First-principles data

Crystal; Space group; Case; Functional; Remark; Result; experimental value
ordered Ni₃Si₀.₅Ge₀.₅; P4/mmm; +2% uniaxial strain along [100]; AM05; -; calculated bandgap 0.00 eV; -
Sc₅Pt₄Sn; P4/mmm; +0.8% uniaxial strain along [100]; SCAN; -; mean density of states in a window of roughly ±0.2 eV centred on E_F 0.525 states/eV per atom; -
LaPd₃B; Pm3̄m; on the lattice of YbPd3B; HSE06; -; mean density of states in a window of roughly ±0.2 eV centred on E_F 0.682 states/eV per atom; -
Al₇P₆Sb; Cm; at 2 GPa; HSE06; -; calculated E_g^dir 1.129 eV; -
ordered In₀.₅Ga₀.₅As; Cmmm; -; r²SCAN; -; atomic volume 21.1 A^3/atom; -
Lu₃NbO₇; Pnma; -; MACE-MPA-0+D3(BJ) (machine-learned potential); -; ΔH_f -3.57 eV per atom; -
gamma′-TiCo₃; -; +3% biaxial strain in the (110) plane; WC; -; "mean density of states in a window of roughly ±0.2 eV centred on E_F 1.203 states/eV per atom; mean Fermi speed 2.310 10⁵ m/s; spin polarization near the Fermi level -67.28 %; largest local spin magnetic moment μ_spin 1.134 Bohr magnetons"; -
InAl₂As₃; Cc; -; r²SCAN; -; ΔH_f -0.55 eV per atom; -
TiCoAl; P-62m; -; SevenNet-l3i5 (machine-learned potential); -; frequency of the lowest Γ-point optical mode (negative values denote imaginary frequencies) 89.10 cm^-1; -
LiHg₂TlS₄; I4̄2m; -; SG4; -; electron effective mass m* 0.10 m₀; -
SbOBr (antimonyl bromide); P4/nmm; +1.5% biaxial strain in the (001) plane; PET-OMAD-S+D3(BJ) (machine-learned potential); doubtful: it relaxed to a cell whose proportions differ from the given one's by over 8%; "ΔE vs. the undeformed cell 4.097 meV per atom; ⟨σ_∥⟩ (tension positive) 2.307 GPa"; -
AgSnGaF₆; P3; +1.5% biaxial strain in the (0001) plane, other dimensions held; LDA; -; calculated bandgap 3.53 eV; -
Ba6SSe3Te2; C2/m; -2.4% biaxial strain in the (100) plane; r²SCAN; -; calculated bandgap 1.96 eV; -
NaSeO4; P-1; -; r²SCAN; doubtful; direction-averaged hole mass m_h (harmonic mean) 7.505 m₀; -
Sc₂ZrPd; P4/mmm; -; PET-OMAD-S (machine-learned potential); -; ΔH_f -0.45 eV per atom; -
BC2V6; R-3; +1% biaxial strain in the (0001) plane, other dimensions held; LDA; -; mean density of states in a window of roughly ±0.2 eV centred on E_F 0.881 states/eV per atom; -
ordered Zr₀.₅Ti₀.₅Si₂; P1̄; +3% shear strain between [100] and [010]; r²SCAN; -; "mean nearest-neighbour distance 2.505 angstrom; shortest Si–X distance (X in the first shell) 2.375 angstrom; d_max from Si to its first coordination shell 2.938 angstrom"; -
InGa3BAs5; R3m; at 2 GPa; r²SCAN; -; mean density of states in a window of roughly ±0.2 eV centred on E_F 0.026 states/eV per atom; -
Ca₃Ti₂O₇; I4/mmm; -; HSE06; doubtful: it includes the strain energy of another functional's geometry; ΔH_f -3.20 eV per atom; Ca3Ti2O7 (Cmc21): formation enthalpy -3950.5 kJ/mol (298 K)
ZrNb; Pmm2; -; HSE06; -; atomic volume 20.3 A^3/atom; -
Au8Zn2Cd; C2/m; -; r²SCAN; -; "volumetric mass density 16.02 g/cm³; mean nearest-neighbour distance 2.725 angstrom; lattice angle β of the conventional cell 109.1 °; mean distance d_avg of the 12 nearest atoms from the Cd site 2.954 angstrom"; -
CrP₂ (chromium diphosphide); P6₃/mmc; -; r²SCAN; -; bulk modulus B 150 GPa; -
MgSc₂CSn; P4/mmm; -; HSE06; -; calculated bandgap 0.00 eV; -
SrCu₃; R3̄m; -; PET-OMat-S (machine-learned potential); -; atomic volume 20.0 A^3/atom; -
ZrPo; P6₃/mmc; -; r2SCAN+SOC; -; mean Fermi speed 1.699 10⁵ m/s; -
Nb₂Fe₃Pt₃; Pmmm; -; BLYP; doubtful: it includes the strain energy of another functional's geometry; ΔH_f -0.36 eV per atom; -
Ti₂In; Cmcm; -; PBEsol; -; "a-axis lattice constant 3.102 angstrom; lattice parameter b 14.44 angstrom; unit-cell edge length c 4.798 angstrom; volumetric mass density 6.508 g/cm³; mean nearest-neighbour distance 2.792 angstrom"; -
Ba₂PH; P4/nmm; -; LDA; doubtful: it includes the strain energy of another functional's geometry; ΔH_f -0.86 eV per atom; -
SiH₈; I4̄m2; at 1 GPa; rev-vdW-DF2; doubtful; electron effective mass m* 0.73 m₀; -
Sc₃Pd₂Hg; P4/mmm; -; PET-OMat-S (machine-learned potential); -; frequency of the lowest Γ-point optical mode (negative values denote imaginary frequencies) 55.62 cm^-1; -
Zn₂In₃AlO₈; R3̄m; -; SevenNet-l3i5+D3(BJ) (machine-learned potential); -; "Hill-averaged shear modulus G_H 63.49 GPa; modulus of elasticity (Hill average) 167.8 GPa; second-order elastic constant C11 247.2 GPa; second-order elastic constant C12 117.3 GPa; second-order elastic constant C13 105.2 GPa; second-order elastic constant C33 264.3 GPa"; -
Nb2GeO6; C2/c; -; PBEsol; -; calculated bandgap 1.82 eV; -